Within PET-OMAD-S (machine-learned potential), Ga7AlSb8 (space group R3m) is found to have a lowest optical phonon frequency at Γ (imaginary shown as negative) of 22.10 cm^-1, an average lattice thermal conductivity at 300 K of 21.97 W/m-K, a basal-plane (⊥ c) lattice thermal conductivity at T = 300 K of 23.27 W/m-K, a c-axis lattice thermal conductivity at 300 K of 19.37 W/m-K and an isotopically pure lattice thermal conductivity κ_pure at 300 K, averaged over x, y and z of 22.38 W/m-K.
MgZn3O4 (space group Cmmm) was studied in DFT-PBEsol, where its lowest optical phonon frequency at Γ (imaginary shown as negative) equals 134.0 cm^-1, its average lattice thermal conductivity at 300 K equals 8.974 W/m-K and its isotopically pure lattice thermal conductivity κ_pure at 300 K, averaged over x, y and z equals 9.069 W/m-K.
Within DFT-r2SCAN, Sc2O3 (space group Pbcn) is found to have a lowest optical phonon frequency at Γ (imaginary shown as negative) of 130.1 cm^-1, a relative permittivity εr (electronic contribution, averaged over directions) of 4.572 and a polarization-averaged long-wavelength refractive index of 2.138. Measurements on Sc2O3 (Ia-3) find an electronic permittivity of 4 (from n squared) and a refractive index of 1.91.
Within rigid-ion Morse (force field), Ba4Ge3O10 (space group I4/mmm) (+1.5% uniaxial strain along [110], other dimensions held) is found to have a lowest optical phonon frequency at Γ (imaginary shown as negative) of 61.85 cm^-1.